Pt3TeSSe4 in Cm was studied in GFN1-xTB (tight binding), where its density of states within about 0.4 eV of the Fermi level equals 0.188 states/eV per atom and its highest zone-centre vibration of the computed cell equals 316.2 cm⁻¹. The (010) surface of IrNiSi2 in Pmc21 (17.9 Å film) was studied in LDA, where its density of states within about 0.2 eV of the Fermi level equals 0.318 states/eV per atom. Within LDA, SnSiGeC3 in Cm is found to have a formation energy of 0.42 eV/atom. Within WC, RbKTc2O8 in I-4 (remark: doubtful: it includes the strain energy of another functional's geometry) is found to have a formation energy of -1.73 eV/atom.